Simulation summary

* a shorted capacitor of polar (Pca21) Hf0.5Zr0.5O2 (001) between W(110) electrodes, 8 cation planes thick, ordered alloy, bcc W strained to fit the film, single domain, polarization counted from cubic fluorite, with Si in place of all the outermost cations at its top interface, at the top electrode: PBEsol on r2SCAN+rVV10 geometries (remark: the same calculation in r2SCAN+rVV10 missed its lab check; an interface reacted; includes any change in the interface's bonding) change in the electron barrier on polarization switching (pointing away from the electrode minus toward it) 0.45 eV